Calculated properties

delafossite AgCrO2(10-10) surface (R-3m), 5.2 Å thin film
functional: optB88-vdW
remark: not the ground state
vacuum work function: 4.71 eV

YScInN3(010) surface (Imm2), 7.0 Å thin film
functional: r²SCAN+rVV10
calculated bandgap: 1.58 eV

TiCoCu2 (Pmmm), (110) surface, 8.7 Å film
functional: DFT (PBE)
remark: doubtful
surface energy σ: 1.63 J m⁻²

Sr4TeS3 (Pm-3m)
functional: r2SCAN meta-GGA
formation energy: -2.29 eV atom⁻¹